DFT results

Compound, Symmetry, System, Method, G [GPa], Young modulus [GPa]
Ca2Pb, Pnma, -, r2SCAN+rVV10, 18, 46
BiSbAs2, R3m, -, r2SCAN meta-GGA, 24, 59
ScPtAs, F-43m, no spin, r2SCAN meta-GGA, 51, 134
NaCl-type HgS, -, -, r2SCAN+rVV10, 16, 45
La2Ti3O9, P-3m1, -, r2SCAN meta-GGA, 108, 275
ordered Hf0.5Ti0.5F4, C2/c, -, r2SCAN+rVV10, 39, 100
K2PdC4, P-3m1, -, r2SCAN meta-GGA, 15, 40
Ru4Pt4Sb, I41/amd, -, r2SCAN meta-GGA, 111.6, 289
Tl2Hg3Ge2Te8, P222, -, r2SCAN+rVV10, 12, 32
RbAuTiTe3, P21/m, -, r2SCAN+rVV10, 16, 41
ordered Sn1.8Si3.2O6S4, P-1, -, r2SCAN+rVV10, 17, 43
Nb5Sb4, I4/m, -, DFT (PBE), 53, 135
Li4PtN2, Immm, -, r2SCAN meta-GGA, 30, 75
TlTaO4, I41md, -, r2SCAN+rVV10, 46, 127
La2Au2Cd, P4/mbm, -, r2SCAN meta-GGA, 22, 60
WCo2ZnAl4, I4/mmm, -, r2SCAN meta-GGA, 118.9, 291